Calculated properties

We ran DFT-r2SCAN on interstitial B in MgZn3Se4 (P-43m) (an ordered alloy) (remark: the spin is unsure; a lower state may be missing) and found that its unpaired electrons (charge +3) is 0.0, its unpaired electrons (charge +1) is 0.0, its unpaired electrons (charge 0) is 1, its unpaired electrons (charge -1) is 0.0 and its local moment on the B atom (charge 0, in its PAW sphere) is 0.20 μB.